[r2SCAN] silver ditungstate (P-1): r2SCAN band gap without spin-orbit coupling = 1.81 eV
[r2SCAN] Rb3PtH5 (P4/mbm): r2SCAN band gap without spin-orbit coupling = 3.03 eV